[r2SCAN] amorphous Ga-Zn oxide (Ga:Zn = 1:5), Zn atom (bonded to 4 O; 3.29 Å from the defect) at interstitial H (charge +1; as a hydroxyl; nearest metals Zn at 2.4 Å, Zn at 2.4 Å, Zn at 2.5 Å, Zn at 2.5 Å and Zn at 2.7 Å) (remark: such values missed their lab check; a learned potential made the glass; the sign means little, as η is near 1): quadrupole coupling C_Q of ⁶⁷Zn = -24.6 MHz, field-gradient asymmetry η = 0.92